Simulation summary

Crystal, Case, Theory, Transition-state Bader charge of the reacting F atom [e], Transition-state Bader charge of the reacting Mo atom [e], Transition-state Bader charge of the reacting Cl atom [e]
LaF3 surface with (0001) orientation, "ligand transfer F* + MoO2Cl2 → Cl* + MoO2FCl, which hands Cl to a top La atom (originally bonded to 9 F), 1.33 nm² cell", r2SCAN+rVV10, -0.67, 2.67, -0.74